First-principles data

According to r2SCAN+rVV10, the reaction C4H7O2* → C4H7O* + O* at a full inhibitor layer of butanoic acid (bound by nPrCOOH → C4H7O2* + ½ H2; 6.3 per nm²) on Ru(0001) (clean surface) (1.57 nm² cell) (remark: this method missed its lab check on layers' densities and losses; the products may lie far above their lowest places) has a reaction energy to the adsorbed products of 1.13 eV.

At the RPBE//rev-vdW-DF2 level, the reaction MoCp(NH)* → Mo(NH)* + (Cp)* on Mo/N-terminated β-Mo2N(001) (remark: this method puts whole depositions too far uphill; the program warned about an electronic state) shows a ΔE_rxn (species adsorbed separately) of 1.83 eV.

At the rev-vdW-DF2//r2SCAN+rVV10 level, the reaction N-H* + HfI4 → N-HfI3* + HI on AlN(0001) with 3/4 ML NH2 and 1/4 ML NH3 on the top-layer Al atoms (1.00 nm² cell) (remark: not checked against measurements; the polar slab has an unscreened field) shows an overall energy change of reaction from isolated reactants to isolated products of -0.82 eV.

At the optB88-vdW//rev-vdW-DF2 level, CH3NH2* → CH3* + NH2* on Si-terminated TaSi2(10-12) (remark: not checked against measurements) shows a ΔE_rxn (species adsorbed separately) of -1.18 eV.

According to rev-vdW-DF2, the reaction AlCl3I* → AlCl2I* + Cl* on Al-terminated θ-CuAl2(001) (remark: this method puts whole depositions too far uphill) has a ΔE_rxn (species adsorbed separately) of -0.13 eV.

According to optB88-vdW//rev-vdW-DF2, the elementary step Al(CH3CH(CH2)CH3)3F* + TiF3* → Al(CH3CH(CH2)CH3)2F* + Ti(CH3CH(CH2)CH3)F3* on the Al termination of Al3Ti(110) (remark: this method puts whole depositions too far uphill) has a ΔE_rxn (species adsorbed separately) of -0.58 eV.

According to optB88-vdW//rev-vdW-DF2, the reaction Mo((CH3)3CN)(N(CH3)2)* → Mo((CH3)3CN)* + N(CH3)2* on Mo(111) (remark: this method puts whole depositions too far uphill) has a ΔE_rxn (species adsorbed separately) of 0.45 eV.

At the RPBE//rev-vdW-DF2 level, the reaction AlH(CH3)2Cl* → AlH(CH3)Cl* + CH3* on Al/Ni-terminated NiAl(110) (remark: this method puts whole depositions too far uphill) shows a ΔE_rxn (species adsorbed separately) of -0.23 eV.

At the rev-vdW-DF2 level, RuCl2(CO)* → RuCl2* + CO* on Al-terminated RuAl(100) (remark: this method puts whole depositions too far uphill) shows a ΔE_rxn (species adsorbed separately) of 1.60 eV.

According to rev-vdW-DF2//r2SCAN+rVV10, the etch step *Co + *Cl → CoCl(g) (the Co is an adatom, and takes Cl from the terrace) on (0001) surface of cobalt carrying 1.2 Cl per nm² on the terrace (0.84 nm² cell) (remark: not checked against measurements) has an energy change of the surface reaction up to the adsorbed products, without desorption of 0.25 eV.

According to rev-vdW-DF2//r2SCAN+rVV10, the etch step (*Ge)(*Si)SiCl2 + H(g) → (*Ge)SiHCl2 + *Si• (H• breaking the Si-Si back bond; once the site has reacted with 1 Cl2) on Si0.5Ge0.5(100)-2×1 capped with one Cl per dimer atom (1.22 nm² cell) (remark: not checked against measurements; includes the strain of a crowded layer; one random arrangement of the alloy) has a lowest reaction energy found among the sites, separated reactants to product of -2.05 eV.

According to RPBE//rev-vdW-DF2, the reaction Ni(iPr-dad)* → Ni* + iPr-dad* on Ni(111) (iPr-dad: 1,4-diisopropyl-1,4-diazabutadiene) (remark: this method puts whole depositions too far uphill) has a ΔE_rxn (species adsorbed separately) of 0.52 eV.